DFT results

| formula | symmetry | case | theory | result |
|---|---|---|---|---|
| Sn3SeTe2 | C2/c | -0.8% (001) biaxial strain | SOGGA | strain energy 0.808 meV/atom; average in-plane normal stress (+ tensile, − compressive) -0.551 GPa |
| Cu2SO3 | P21/c | +1.6% biaxial strain in the (010) plane | hybrid DFT (HSE06) | calculated bandgap energy 3.50 eV |
| HfAl2Ta6C6 | Immm | - | DFT-PBEsol | V/N 12.7 Å³ per atom |
| Ti3Ta | I4/mmm | - | EAM (force field) | elastic modulus C44 63.82 GPa; ν (Hill average) 0.412 |
| InGaSe2 | Fd-3m | - | PET-OMat-S (machine-learned potential) | polycrystalline shear wave velocity 1.856 km s⁻¹; Debye temperature from elastic constants 212.7 K |
| Bi2Sr2O2Se3 | C2/m | -1.5% (001) biaxial strain | hybrid DFT (HSE06) | calculated bandgap energy 1.73 eV |
| GaAl3Ru4Ti4Nb4 | P-43m | - | DFT (r2SCAN) | V/N 15.6 Å³ per atom |
| La2NTeF | C2/m | - | DFT (r2SCAN) | formation enthalpy -2.62 eV per atom |